Computed values

formula & symmetry & system & theory & result \\
\hline
YZrZn2 & P4/mmm & (110) surface, 4.8 Å film & PBEsol & density of states within about 0.2 eV of the Fermi energy 1.355 states/eV per atom \\
V3W6Cr2 & C2/m & (110) surface, 8.5 Å film & PBEsol & specific surface energy 3.58 J/m2 \\
Y7Co2Te2 & Imm2 & - & r²SCAN & E_form -0.64 eV atom⁻¹ \\
CuInAl4O8 & F-43m & neutral copper vacancy (VCu), 56-atom cell, from the pure elements & r²SCAN & ΔEf 0.01 eV \\